Calculated properties

| crystal | case | functional | remark | result |
|---|---|---|---|---|
| (benzene)(1,3-cyclohexadiene)ruthenium adsorbed on bare β-Mo2N(001) | coverage 0.69 per nm², intact | r2SCAN+rVV10 | this method missed its lab check; partly dissociated, with a bond stretched by over 18%; the surface is metastable, as it has a lower form | E_ads (negative for stable adsorption) -3.61 eV |
| Al(CH3CH(CH2)CH3)2I adsorbed on Al/Cu-terminated η2-CuAl(001) (axes b < c < a) | - | RPBE//rev-vdW-DF2 | the same calculation in rev-vdW-DF2 missed its lab check | adsorption energy (negative values indicate binding) -0.40 eV; formation energy relative to Al(s), CH4(g), HI(g) and H2(g) 4.94 eV |
| AlCl3 on the Al-terminated (110) surface of γ-TiAl bearing 8.8 Cl atoms per nm² | simulation cell of 1.37 nm² in the surface plane | r2SCAN+rVV10//rev-vdW-DF2 | the same calculation in rev-vdW-DF2 missed its lab check on clean surfaces; the surface itself rearranges; the layer rearranges into a higher form than its reference, and a lower one may exist; an adsorbed state may be short-lived; the layer has a lower arrangement that the search missed; the search may have missed a lower arrangement of the layer; may include a further rebuilding of the surface; the layer is metastable; the slab's lower magnetic state isn't used | adsorption energy (negative values indicate binding) -1.09 eV; coverage-induced change in adsorption energy from the clean surface (positive if weaker) 1.03 eV |
| CH4 adsorbed on H-terminated Ge(111), with one H on each top Ge atom | adsorbed as the whole molecule, 0.80 per square nanometre | ωB97M-V//r2SCAN+rVV10 | not checked against measurements | E_ads (negative for stable adsorption) -0.11 eV |
| CO on clean amorphous HfO2 | adsorbed as the whole molecule, 0.84 per square nanometre | RPBE-D3//r2SCAN+rVV10 | not checked against measurements; one small patch, and a learned potential made the glass | E_ads (negative for stable adsorption) -0.59 eV |
| H2 on Ru(10-15) precovered with 2.4 ethylbenzene molecules per nm² | 1.69 nm² cell, PhEt: ethylbenzene | optB88-vdW//rev-vdW-DF2 | the same calculation in rev-vdW-DF2 missed its lab check on clean surfaces; an adsorbed state may be short-lived; it may split as it lands | adsorption energy (negative values indicate binding) -0.11 eV |
| TaF5 adsorbate on the Si termination of TaSi2(10-12) with an existing N(CH3)2 adlayer (3.9 N(CH3)2 nm⁻²) | simulation cell of 1.53 nm² in the surface plane | r2SCAN+rVV10//rev-vdW-DF2 | the same calculation in rev-vdW-DF2 missed its lab check on clean surfaces | adsorption energy (negative values indicate binding) -0.43 eV |
| Mo(acac)3* on Mo(110) with 24.0 B* per nm² | 1.75 nm² cell, acac: acetylacetonate | optB88-vdW//rev-vdW-DF2 | the same calculation in rev-vdW-DF2 missed its lab check on clean surfaces; the search may have missed a lower arrangement of the layer | adsorption energy (negative values indicate binding) -2.31 eV |
| CH3 adsorbed on Si-terminated NiSi2(111) precovered with 5.2 CH3 per nm² | 1.15 nm² cell | RPBE//rev-vdW-DF2 | the same calculation in rev-vdW-DF2 missed its lab check on clean surfaces | adsorption energy (negative values indicate binding) -1.82 eV; coverage-induced change in adsorption energy from the clean surface (positive if weaker) 0.47 eV |
| SiH3CH3 on Co/Si-terminated CoSi(100) with 3.2 Me-amd nm⁻² preadsorbed | 1.56 nm² cell, Me-amd: N,N'-dimethylacetamidinate | RPBE//rev-vdW-DF2 | the same calculation in rev-vdW-DF2 missed its lab check on clean surfaces; it may split as it lands; the layer has a lower arrangement that the search missed | adsorption energy (negative values indicate binding) 0.82 eV |
| I2 adsorbed on Si-terminated MnP-type RhSi(011) (axes b < a < c) precovered with 17.7 F per nm² | 1.58 nm² cell | rev-vdW-DF2 | this method missed its lab check on clean surfaces; the surface itself rearranges; an adsorbed state may be short-lived; only a state on top of the layer, and a chemisorbed one may have been missed; the layer has a lower arrangement that the search missed; may include a further rebuilding of the surface | adsorption energy (negative values indicate binding) -0.38 eV |
| Ru(chd)(CO)3 adsorbed on Ru/Si-terminated CsCl-type RuSi(110) | chd: 1,3-cyclohexadiene | optB88-vdW//rev-vdW-DF2 | the same calculation in rev-vdW-DF2 missed its lab check | adsorption energy (negative values indicate binding) -1.84 eV; formation energy relative to Ru(s), CH4(g), H2O(g) and H2(g) 9.85 eV |
| ZrCl4 adsorbed on fluorinated rutile GeO2(110) with 5.6 terminal and 5.6 bridging F per nm² | adsorbed as the whole molecule, 0.93 per square nanometre | rev-vdW-DF2//r2SCAN+rVV10 | not checked against measurements; depends on the slab's thickness | E_ads (negative for stable adsorption) -0.42 eV |
| Al(CH3)I2* on Al/Cu-terminated θ-CuAl2(101) | - | r2SCAN+rVV10//rev-vdW-DF2 | the same calculation in rev-vdW-DF2 missed its lab check; some starts fell apart, so it may be short-lived | adsorption energy (negative values indicate binding) -1.88 eV; formation energy relative to Al(s), CH4(g), HI(g) and H2(g) -3.20 eV |
| Pt(111) with adsorbed CF2O | - | RPBE//rev-vdW-DF2 | the same calculation in rev-vdW-DF2 missed its lab check | adsorption energy (negative values indicate binding) 0.12 eV; reaction energy of formation from gaseous H2O, CH4, HF and H2 3.11 eV |
| adsorbed SiH3CH3 on iPr-amd-precovered (1.3 nm⁻²) Ni/Si-terminated NiSi(111) | 1.54 nm² cell, iPr-amd: N,N'-diisopropylacetamidinate | RPBE//rev-vdW-DF2 | the same calculation in rev-vdW-DF2 missed its lab check on clean surfaces; an adsorbed state may be short-lived | adsorption energy (negative values indicate binding) 0.28 eV |
| iPrOH adsorbed on bare GaN(10-10) | coverage 1.01 per nm², intact | HSE06-D3//r2SCAN+rVV10 | not checked against measurements; at best metastable, as a reacted form is lower in r2SCAN+rVV10 | E_ads (negative for stable adsorption) -1.79 eV |
| HF adsorbed on Al-terminated Al3Ti(110) precovered with 15.0 F per nm² | 1.4 nm² cell | RPBE//rev-vdW-DF2 | the same calculation in rev-vdW-DF2 missed its lab check on clean surfaces; the surface itself rearranges; the layer rearranges into a lower form than its reference; may include a further rebuilding of the surface | adsorption energy (negative values indicate binding) -0.02 eV; coverage-induced change in adsorption energy from the clean surface (positive if weaker) 0.12 eV |
| SiH3(NMe2) adsorbed on AlN(10-10), with one NH2 on each top Al and one H on each top N | adsorbed as the whole molecule, 1.08 per square nanometre | rev-vdW-DF2//r2SCAN+rVV10 | not checked against measurements | E_ads (negative for stable adsorption) -0.37 eV |
| atomic I adsorbed on Ir(111) precovered with 1.9 (Cp) per nm² | 1.61 nm² cell | rev-vdW-DF2 | this method missed its lab check on clean surfaces; the layer has a lower arrangement that the search missed | adsorption energy (negative values indicate binding) -2.93 eV |
| SiH2(NEt2)2 adsorbed on α-cristobalite SiO2(101) with 4.9 F per nm² | adsorbed as the whole molecule, 0.61 per square nanometre | r2SCAN+rVV10 | not checked against measurements | E_ads (negative for stable adsorption) -0.61 eV |
| SiHMe3 adsorbed on fluorinated bixbyite In2O3(111), with 3.4 bridging F per nm² | adsorbed as the whole molecule, 0.56 per square nanometre | RPBE-D3//r2SCAN+rVV10 | not checked against measurements; at best metastable, as a reacted form is lower in r2SCAN+rVV10 | E_ads (negative for stable adsorption) -0.70 eV |
| CH3OH on MeCp-covered Rh(111) (MeCp coverage 1.9 nm⁻²) | simulation cell of 1.57 nm² in the surface plane | RPBE//rev-vdW-DF2 | the same calculation in rev-vdW-DF2 missed its lab check on clean surfaces | adsorption energy (negative values indicate binding) 0.10 eV |
| pyridine adsorbed on bare β-Si3N4(10-10) | adsorbed as the whole molecule, 0.76 per square nanometre | RPBE-D3//r2SCAN+rVV10 | not checked against measurements; the gap nearly closes, so it's sensitive to the cell and method; a bond of the surface opens | E_ads (negative for stable adsorption) -2.47 eV |